formula  symmetry  case  functional  length of the most stretched Ga–Sb bond at 27.5% tensile strain [Å]  length of the most stretched Ga–Sb bond at 30% tensile strain [Å]  length of the most stretched Ga–Sb bond at 32.5% tensile strain [Å]  length of the most stretched Ga–Sb bond at 35% tensile strain [Å]
GaSb  F-43m  under a constant hydrostatic tension of 2 GPa, in tension along [100], other stresses relaxed, stress and strain counted from the hydrostatic state  r2SCAN meta-GGA  2.899  2.920  2.939  2.950